According to hybrid DFT (HSE06), a Ru_Ti center in a-Ti₃₃.₃₃O₆₆.₆₇ (⟨…⟩ over sites) (remark: this method failed its lab check; a learned potential made the glass) has an ε(2+/+) − E_v of 1.26 eV, an E_c − ε(2+/+) of 2.98 eV, an ε(+/0) − E_v of 2.05 eV, an E_c − ε(+/0) of 2.19 eV, an ε(0/−) − E_v of 2.75 eV and an E_c − ε(0/−) of 1.49 eV.
According to DFT (r2SCAN), Cu on Hf's site in amorphous HfAl2O5 (mean over sites) (remark: the same calculation in HSE06 failed its lab check; a learned potential made the glass) has an ε(0/−) − E_v of 0.43 eV, an ε(−/2−) − E_v of 1.58 eV and an ε(2−/3−) − E_v of 3.36 eV.